Computed values

* alpha-quartz SiO2, Bi_Si: hybrid DFT (HSE06) distance from the Bi atom to its nearest neighbour, O (charge -3) 2.14 Å, displacement of the Bi atom from the lattice site (charge -3) 0.86 Å
* amorphous InGaZnO4, Ga atom (bonded to 5 O; 3.71 Å from the defect) at an O vacancy holding one H (charge -1; as H on metal; the missing O was bonded to 3 In and 1 Zn; nearest metals Zn at 1.6 Å, In at 2.0 Å, In at 2.3 Å, In at 2.5 Å and Ga at 3.6 Å): LAK on r2SCAN geometries (remark: such values missed their lab check; a learned potential made the glass; metals trap two of the electrons, and in HSE06 such forms are almost never as stable as charge +1) quadrupole coupling C_Q of ⁷¹Ga -12.1 MHz
* amorphous In-Zn mixed oxide with a molar In-to-Zn ratio of 2:1, O atom (neighbours In at 2.10 Å (which has 6 O), Zn at 2.11 Å (5 O), In at 2.12 Å (6 O), In at 2.23 Å (4 O); 2.9 Å from the defect) at an O vacancy (charge +1; the missing O was bonded to 2 In and 1 Zn; nearest metals Zn at 2.0 Å, In at 2.0 Å, In at 2.0 Å, In at 3.6 Å and Zn at 3.6 Å): LAK on r2SCAN geometries (remark: a learned potential made the glass; the structure isn't a minimum in HSE06; it may ionize in a larger cell; this form is never the stable one in HSE06) net s spin on the atom (in its PAW sphere) 0.008 electrons, net p spin on the atom (in its PAW sphere) 0.070 electrons
* the reaction CH3C(CH3)NCHCH* → CH3CCH3* + CHCHN* on Si-terminated NiSi2(111): optB88-vdW//rev-vdW-DF2 (remark: the same calculation in rev-vdW-DF2 missed its lab check) activation barrier from the adsorbed reactant 0.61 eV
* Sr-doped monoclinic Hf0.5Zr0.5O2 (P21/c) with Sr on 6.25% of cation sites and charge-compensating vacancies on 3.12% of O sites, σ = 0, single SQS configuration, Hf15Zr15Sr2O62: r2SCAN+rVV10 monoclinic angle 98.7 degrees, volume per cation site 35.04 Å³
* outward diffusion of N at the Ir(111) surface, the most weakly bound atom of an adsorbed layer of 10.3 N atoms/nm² (6 per cell), with the others left on the surface, from its most stable site up to 2.15 Å deep to that on the surface: BEEF-vdW + harmonic transition-state theory on rescaled rev-vdW-DF2 geometries and vibrations (remark: not checked against measurements) log10 of the rate constant in s⁻¹ (200 °C) -5.3, log10 of the rate constant in s⁻¹ (300 °C) -2.1, log10 of the rate constant in s⁻¹ (400 °C) 0.2
* antipolar Pbca HfO2 co-doped with 3.12% Sc on the cation sublattice and 1.56% F on the anion sublattice, σ = 0, single SQS configuration, Hf31ScO63F: HSE06 on r2SCAN+rVV10 geometries (remark: not checked against measurements) highest filled level relative to the polar Pca21 phase's (aligned at the anions) -0.12 eV, lowest empty level relative to the polar Pca21 phase's (aligned at the anions) -0.19 eV
* Rh-site Ti at the [1-10] symmetric tilt Σ3 (112) grain boundary in CsCl-type RhAl, area per solute atom of 0.87 nm²: RPBE (remark: not checked against measurements) segregation energy from a substitutional site in bulk RhAl (negative if bound) (most stable site) -0.64 eV
* the reaction Ru(C6H6)(chd)* → Ru(cyclo[CCHCHCHCHCH])(chd)* + H* on Ru(0001) precovered with 7.5 O per nm², 1.59 nm² cell, chd: 1,3-cyclohexadiene: rev-vdW-DF2 (remark: this method missed its lab check on clean surfaces' barriers; the barrier may be too high, as the path starts above the reactants' lowest state; any barrier to entering the layer is left out) energy of the transition state relative to the gas-phase reactant -0.51 eV
* theta-TaN, B_i, ground-state configuration along the migration path: RPBE (remark: a rival form or path lies close; not checked against measurements) lowest principal value of the elastic dipole (positive if it expands the crystal) 14.5 eV, middle principal value of the elastic dipole (positive if it expands the crystal) 16.0 eV, highest principal value of the elastic dipole (positive if it expands the crystal) 34.8 eV
* Al(acac)(CH3)2 adsorbed on Mo(111), acac: acetylacetonate: rev-vdW-DF2 shortest bond from adsorbate Al to surface Mo 2.71 Å, shortest bond from adsorbate C to surface Mo 2.20 Å, shortest bond from adsorbate O to surface Mo 2.11 Å, Al-C bond length within the adsorbate 2.17 Å, longest C-C bond length within the adsorbate 1.51 Å, longest C-O bond length within the adsorbate 1.43 Å
* Ni/Si-terminated L12 Ni3Si(100) with a flat, clean surface, primitive surface unit cell: r2SCAN + Boltzmann transport (remark: this method missed its lab check on pure metals) diffuseness 1 - p of electron scattering (share of drift momentum lost, 0 if specular) 0.016, added resistivity times thickness per surface of a thick film 0.51 μΩ cm nm, diffuseness 1 - p of electron scattering (share of drift momentum lost, 0 if specular) (before relaxation) 0.007, added resistivity times thickness per surface of a thick film (if it were fully diffuse) 32.96 μΩ cm nm